First-principles data

Formula	System	Theory	Remark	⁶⁹Ga isotropic HFC constant [MHz]	Smallest-magnitude ⁶⁹Ga A-tensor principal value [MHz]	⁶⁹Ga hyperfine coupling Ayy (intermediate-magnitude principal value) [MHz]	Gallium-69 principal hyperfine parameter A of largest magnitude [MHz]
amorphous InGaZnO4 of low density (4.75 g/cm³)	Ga atom (neighbours O at 1.80, 1.81 and 1.91 Å; nearest metal Ga at 2.97 Å; 1.84 Å from the defect) with the most spin in its sphere at an O vacancy (charge +1; the missing O was bonded to 1 In and 2 Ga; nearest metals In at 1.7 Å, Ga at 1.8 Å, Ga at 2.3 Å, Ga at 3.2 Å and Ga at 3.6 Å)	HSE06 on r2SCAN geometries	not checked against measurements; a learned potential made the glass; this method's Ga and In couplings were 30 to 70% too small in two measured radicals; the isotropic part lacks core polarization; this form is never the stable one in HSE06	1204	1147	1149	1317
Ga2O3 (amorphous)	Ga atom (neighbours O at 1.82, 1.83, 1.85 and 1.85 Å; nearest metal Ga at 2.96 Å; 2.15 Å from the defect) at an O vacancy holding one H (charge 0; as H on metal; the missing O was bonded to 3 Ga; nearest metals Ga at 2.2 Å, Ga at 2.4 Å, Ga at 2.6 Å, Ga at 3.1 Å and Ga at 3.3 Å)	LAK on r2SCAN geometries	not checked against measurements; a learned potential made the glass; the isotropic part lacks core polarization; this form is never the stable one in HSE06	-17.0	-16.4	-16.7	-17.8
amorphous Ga-Zn oxide (Ga:Zn = 5:1)	Ga atom (neighbours O at 1.81, 1.81 and 1.86 Å; nearest metal Ga at 2.72 Å; 1.59 Å from the defect) at an O vacancy (charge +1; the missing O was bonded to 3 Ga; nearest metals Ga at 1.6 Å, Ga at 1.7 Å, Ga at 2.6 Å, Ga at 3.3 Å and Ga at 3.4 Å)	DFT (r2SCAN)	not checked against measurements; a learned potential made the glass; the structure isn't a minimum in HSE06; this method's Ga and In couplings were 30 to 70% too small in two measured radicals; the isotropic part lacks core polarization; this form is never the stable one in HSE06	696	636	640	812
amorphous Ga-Zn oxide (Ga:Zn = 1:1)	Ga atom (neighbours O at 1.75, 1.83 and 1.83 Å; nearest metal Zn at 2.66 Å; 2.08 Å from the defect) at an O vacancy holding one H (charge 0; as H on metal; the missing O was bonded to 2 Ga and 2 Zn; nearest metals Zn at 1.9 Å, Ga at 2.1 Å, Ga at 2.1 Å, Zn at 2.3 Å and Zn at 3.2 Å)	HSE06 on r2SCAN geometries	not checked against measurements; a learned potential made the glass; this method's Ga and In couplings were 30 to 70% too small in two measured radicals; the isotropic part lacks core polarization; this form is never the stable one in HSE06	438	382	383	551